HI adsorbed on Ir(111), with a quarter layer of O in fcc hollows (2×2), coverage 0.98 per nm², intact by vdW-DF2 (remark: at best metastable, as a reacted form is lower in r2SCAN+rVV10) => d$_{min}$(I_ads-Ir_surf) 2.96 angstrom